DFT results

complexation of [PtCl(OH)3(H2O)2] by Cl⁻ in water that consumes H⁺ and yields [PtCl2(OH)2(H2O)2] plus H2O / r2SCAN-D4/SMD//B3LYP-D4 with 12 explicit outer waters (remark: not checked against measurements, and ωB97M-V/SMD's mean absolute error on binding constants is 1.8 log units) / log10 of the equilibrium constant at 25 °C: 0.6
N2/c-TaN(100), clean surface, distorted, coverage 0.65 per nm², intact / r2SCAN+rVV10 (remark: the thin slab distorts; the surface is metastable, as it has a lower form) / net Bader charge on the adsorbate: -0.94 e / work function change on adsorption: 0.32 eV
the gas-phase dissociative ionization e⁻ + TiCl3(NH2) → TiCl3 + NH2⁺ + 2 e⁻ / PBE0-D3(BJ)//ωB97X-D3(BJ) (remark: not checked against measurements) / thermochemical threshold energy at 0 K: 14.37 eV
m-ZrO2 (space group P21/c) with uncompensated oxygen vacancies at 1.56% of oxygen sites, clamped to the polar phase's (001) plane at 0% biaxial strain, in its own lowest orientation, Zr32O63 cell / r2SCAN+rVV10 / density: 5.869 g/cm³ / effective polar phonon frequency: 352 cm-1
Se-site S in free-standing GaSe single layer / r2SCAN+rVV10 (remark: such values missed their lab check) / transition level above valence band (0/-2): 3.16 eV / transition level below conduction band (0/-2): -0.57 eV / transition level relative to the vacuum level (0/-2): -2.92 eV
shorted ZrO2-based FeCAP (Pca21 phase, (111) orientation) with W(111) electrodes, 6 cation planes thick, bcc W strained to fit the film, abrupt single-domain model, polarization counted from cubic fluorite, at the interface that the polarization points away from / r2SCAN+rVV10 (remark: not checked against measurements; the electrode is strained by up to 7.2%) / areal density of contacts from the film's O to the electrode's W: 13.1 per nm² / shortest length of contacts from the film's O to the electrode's W: 1.95 Å / mean length of contacts from the film's O to the electrode's W: 2.18 Å / areal density of contacts from the film's Zr to the electrode's W: 24.1 per nm² / shortest length of contacts from the film's Zr to the electrode's W: 2.87 Å / mean length of contacts from the film's Zr to the electrode's W: 3.47 Å
CO* dissociation to C* and O* on NbSi2(10-12) terminated by Si / rev-vdW-DF2 / C-O distance in the transition state (breaking bond): 1.76 Å / magnitude of the transition state's imaginary frequency (rigid slab): 442 cm-1 / net Bader charge on the adsorbate in the transition state: -2.36 e / zero-point correction to the forward barrier: -0.06 eV
Al(C2H5)3Cl on Al/Rh-terminated RhAl(110) / r2SCAN+rVV10//rev-vdW-DF2 (remark: the same calculation in rev-vdW-DF2 missed its lab check) / formation energy (against Al(s), CH4(g), HCl(g) and H2(g)): 2.19 eV
amorphous InGaZnO4 (cooled at 3 K/ps), O atom (bonded to 2 Ga and 1 Zn; 2.63 Å from the defect) at interstitial H (charge -1; as H on metal; nearest metals Zn at 1.8 Å, In at 2.0 Å, Zn at 2.1 Å, Ga at 3.1 Å and Ga at 3.4 Å) / r2SCAN meta-GGA (remark: such values missed their lab check; a learned potential made the glass; usually not the lowest form at this charge; includes a lasting rearrangement of the glass) / quadrupole coupling C_Q of ¹⁷O: 5.28 MHz / field-gradient asymmetry η: 0.62
Cu⁻ + Br channel of DEA to gaseous CuBr / B2GP-PLYP-D3(BJ)//ωB97X-D3(BJ) (remark: not checked against measurements; includes a large, rough spin-orbit shift) / thermochemical threshold energy at 0 K: 2.15 eV
vacant O site in amorphous In–Ga–Zn oxide (In:Ga:Zn = 2:3:1), mean over sites / DD-PBE0 (remark: a learned potential made the glass; may be too deep; leaves out levels buried in the valence band, so may be too shallow; some of its traps are shallow in r2SCAN, and may ionise in a larger cell) / filled Kohn-Sham defect level relative to the conduction band minimum (charge 0): -2.43 eV
amorphous mixed oxide of indium, gallium and zinc in the atomic proportions 1:3:2, hydroxyl's O at interstitial H (charge -1; with two electrons trapped on metals) / LAK on r2SCAN geometries (remark: such values missed their lab check; a learned potential made the glass; some sites may ionize in a larger cell; some sites include a lasting rearrangement of the glass; most sites are probably less stable than at charge +1) / size of the quadrupole coupling C_Q of ¹⁷O (mean over 21 sites): 5.85 MHz / size of the quadrupole coupling C_Q of ¹⁷O (lowest of 21 sites): 2.46 MHz / size of the quadrupole coupling C_Q of ¹⁷O (highest of 21 sites): 7.42 MHz / scatter (1σ) of the size of the quadrupole coupling C_Q of ¹⁷O (over 21 sites): 1.18 MHz / size of the quadrupole coupling C_Q of ¹⁷O (mean over the 7 sites where it's bonded to 1 Ga and 1 Zn): 6.48 MHz / size of the quadrupole coupling C_Q of ¹⁷O (mean over the 3 sites where it's bonded to 1 In, 1 Ga and 1 Zn): 4.61 MHz